We ran HSE06 on MoCrSm₂O₈ (I4̄m2) and found that its net magnetic moment μ is 1.00 μ_B/atom.

When a (0001)-oriented film of CoRu₄ (about 11 Å thick ({111} on the underlying cubic axes), with Fe for the outermost Ru) is calculated with r²SCAN (remark: doubtful), the net magnetic moment μ is 1.89 μ_B/atom.